At the r2SCAN-D4//ωB97X-D3(BJ) level, ligand exchange between IrCl3 and SiH3N(CH3)2 to give Ir(N(CH3)2)Cl2 and SiH3Cl in the gas phase (remark: not checked against measurements; strong spin-orbit coupling is left out) shows a reaction enthalpy at 298 K of -103.4 kJ/mol. According to ωB97M-V//ωB97X-D3(BJ), the gas-phase ligand exchange InF3 + SiH(CH3)3 → InHF2 + SiF(CH3)3 (remark: not checked against measurements) has a reaction enthalpy at 298 K of -142.2 kJ/mol, a Gibbs energy of reaction at 100 °C and 1 bar of -143.8 kJ/mol, a Gibbs energy of reaction at 200 °C and 1 bar of -144.6 kJ/mol, a Gibbs energy of reaction at 300 °C and 1 bar of -145.4 kJ/mol and a Gibbs energy of reaction at 400 °C and 1 bar of -146.2 kJ/mol. At the PBE0-D3(BJ)//ωB97X-D3(BJ) level, the homogeneous gas-phase protolytic reaction between ScBr2I and HI producing ScBrI2 and HBr (remark: the same calculation in ωB97M-V missed its lab check on transition metals' reaction enthalpies) shows a reaction enthalpy at 298 K of 10.2 kJ/mol. At the r2SCAN-D4//ωB97X-D3(BJ) level, the gas-phase protolysis MoO2Cl2 + HBr → MoO2BrCl + HCl (remark: the same calculation in ωB97M-V missed its lab check on transition metals' reaction enthalpies) shows a reaction enthalpy at 298 K of -3.6 kJ/mol. At the PBE0-D3(BJ)//ωB97X-D3(BJ) level, the gas-phase protolysis MoI4 + (CH3)2NNH2 → Mo(CH3N(CH3)NH)I3 + HI (remark: the same calculation in ωB97M-V missed its lab check on transition metals' reaction enthalpies) shows a reaction enthalpy at 298 K of -5.4 kJ/mol. According to PBE0-D3(BJ)//ωB97X-D3(BJ), the gas-phase ligand exchange TaH2(CH3O)3 + BH3 → TaH3(CH3O)2 + BH2OCH3 (remark: not checked against measurements) has a reaction enthalpy at 298 K of -15.0 kJ/mol. According to PBE0-D3(BJ)//ωB97X-D3(BJ), the gas-phase reaction Rh(Me-amd)(CO)2 + F → Rh(CH3NC(CH2)NCH3)(CO)2 + HF (Me-amd: N,N'-dimethylacetamidinate) (remark: the same calculation in ωB97M-V missed its lab check on transition metals' reaction enthalpies) has a reaction enthalpy at 298 K of -161.3 kJ/mol. At the PW6B95-D3(BJ)//ωB97X-D3(BJ) level, the reaction of WOF4 with SiHCl3 to form WO(SiCl3)F3 and HF in the gas phase (remark: not checked against measurements) shows a reaction enthalpy at 298 K of 126.0 kJ/mol. At the PBE0-D3(BJ)//ωB97X-D3(BJ) level, the gas-phase ligand exchange NiH(tmeda)Cl + AlH3 → NiH2(tmeda) + AlH2Cl (tmeda: tetramethylethylenediamine) (remark: not checked against measurements; a ground state's spin is unsure) shows a reaction enthalpy at 298 K of -10.2 kJ/mol. At the PBE0-D3(BJ)//ωB97X-D3(BJ) level, the gas-phase protolysis Cu(acac)2 + H2O2 → Cu(acac)(OOH) + Hacac (Hacac: acetylacetone (enol), acac: acetylacetonate) (remark: the same calculation in ωB97M-V missed its lab check on transition metals' reaction enthalpies) shows a reaction enthalpy at 298 K of 74.4 kJ/mol. At the rev-vdW-DF2//PBE0-D3(BJ) level, the gas-phase reaction CH3CH2N(CH3)CH3 → HN(CH3)2 + C2H4 (remark: not checked against measurements) shows a reaction enthalpy at 298 K of 89.6 kJ/mol. At the CCSD(T)//ωB97X-D3(BJ) level, the gas-phase oxidative addition CuCp + CH3OH → CuH(CH3O)Cp (remark: the same calculation in ωB97M-V missed its lab check on transition metals' reaction enthalpies; a species has a lower, rearranged form) shows a reaction enthalpy at 298 K of 41.4 kJ/mol. At the ωB97M-V//ωB97X-D3(BJ) level, the homogeneous gas-phase protolytic reaction between InCl3 and PH3 producing In(PH2)Cl2 and HCl shows a reaction enthalpy at 298 K of 37.6 kJ/mol, a Gibbs energy of reaction at 100 °C and 1 bar of 33.7 kJ/mol, a Gibbs energy of reaction at 200 °C and 1 bar of 32.6 kJ/mol, a Gibbs energy of reaction at 300 °C and 1 bar of 31.4 kJ/mol and a Gibbs energy of reaction at 400 °C and 1 bar of 30.1 kJ/mol. At the CCSD(T)//ωB97X-D3(BJ) level, the ligand redistribution CrO2Cl2(g) + SiH(CH3)3(g) → CrH(O)2Cl(g) + SiCl(CH3)3(g) (remark: not checked against measurements; a species has a lower, rearranged form) shows a reaction enthalpy at 298 K of -29.7 kJ/mol. At the ωB97M-V//ωB97X-D3(BJ) level, the protolysis WOF4 + CH3CH(CH3)OH → WO(CH3CH(CH3)O)F3 + HF (gas phase) (remark: this method missed its lab check on transition metals' reaction enthalpies) shows a reaction enthalpy at 298 K of -1.7 kJ/mol, a Gibbs energy of reaction at 100 °C and 1 bar of 8.8 kJ/mol, a Gibbs energy of reaction at 200 °C and 1 bar of 12.3 kJ/mol, a Gibbs energy of reaction at 300 °C and 1 bar of 15.9 kJ/mol and a Gibbs energy of reaction at 400 °C and 1 bar of 19.4 kJ/mol. At the PBE0-D3(BJ)//ωB97X-D3(BJ) level, the gas-phase protolysis Ru(acac)2(CO)2 + HCl → Ru(acac)Cl(CO)2 + Hacac (Hacac: acetylacetone (enol), acac: acetylacetonate) (remark: the same calculation in ωB97M-V missed its lab check on transition metals' reaction enthalpies) shows a reaction enthalpy at 298 K of 50.1 kJ/mol. At the r2SCAN-D4//ωB97X-D3(BJ) level, the gas-phase protolysis Ta(NH2)3Br2 + NH3 → Ta(NH2)4Br + HBr (remark: the same calculation in ωB97M-V missed its lab check on transition metals' reaction enthalpies) shows a reaction enthalpy at 298 K of 67.3 kJ/mol. At the CCSD(T)//ωB97X-D3(BJ) level, the homogeneous gas-phase protolytic reaction between Hf(CH3O)4 and PH3 producing Hf(CH3O)3(PH2) and CH3OH (remark: the same calculation in ωB97M-V missed its lab check on transition metals' reaction enthalpies) shows a reaction enthalpy at 298 K of 110.4 kJ/mol. At the ωB97M-V//ωB97X-D3(BJ) level, the gas-phase ligand exchange PtHF5 + BH3 → PtH2F4 + BH2F (remark: not checked against measurements; a species has a lower, rearranged form; strong spin-orbit coupling is left out) shows a reaction enthalpy at 298 K of -640.9 kJ/mol, a Gibbs energy of reaction at 100 °C and 1 bar of -646.3 kJ/mol, a Gibbs energy of reaction at 200 °C and 1 bar of -647.6 kJ/mol, a Gibbs energy of reaction at 300 °C and 1 bar of -648.7 kJ/mol and a Gibbs energy of reaction at 400 °C and 1 bar of -649.8 kJ/mol. At the ωB97M-V//ωB97X-D3(BJ) level, the gas-phase abstraction Cu(P(CH3)3)(acac) + OH → Cu(CH3C(O)CHC(CH2)O)(P(CH3)3) + H2O (acac: acetylacetonate) (remark: this method missed its lab check on transition metals' reaction enthalpies) shows a reaction enthalpy at 298 K of -93.4 kJ/mol, a Gibbs energy of reaction at 100 °C and 1 bar of -96.4 kJ/mol, a Gibbs energy of reaction at 200 °C and 1 bar of -97.5 kJ/mol, a Gibbs energy of reaction at 300 °C and 1 bar of -98.7 kJ/mol and a Gibbs energy of reaction at 400 °C and 1 bar of -100.0 kJ/mol. According to r2SCAN-D4//ωB97X-D3(BJ), the gas-phase reaction between SiH2I2 and SiHCl yielding the insertion product SiH2ISiHClI has a reaction enthalpy at 298 K of -212.7 kJ/mol. At the CCSD(T)//ωB97X-D3(BJ) level, the protonolysis channel of the gas-phase VCl4 + HN(CH3)2 reaction leading to V(N(CH3)2)Cl3 + HCl (remark: the same calculation in ωB97M-V missed its lab check on transition metals' reaction enthalpies) shows a reaction enthalpy at 298 K of -31.2 kJ/mol. According to PW6B95-D3(BJ)//ωB97X-D3(BJ), the homogeneous gas-phase protolytic reaction between GeCl4 and CH3SH producing GeCl3SCH3 and HCl has a reaction enthalpy at 298 K of 6.0 kJ/mol. At the ωB97M-V//ωB97X-D3(BJ) level, the gas-phase abstraction SiH(N(CH3)2)3 + Br → Si(N(CH3)2)3 + HBr shows a reaction enthalpy at 298 K of 42.8 kJ/mol, a Gibbs energy of reaction at 100 °C and 1 bar of 26.6 kJ/mol, a Gibbs energy of reaction at 200 °C and 1 bar of 22.5 kJ/mol, a Gibbs energy of reaction at 300 °C and 1 bar of 18.4 kJ/mol and a Gibbs energy of reaction at 400 °C and 1 bar of 14.5 kJ/mol.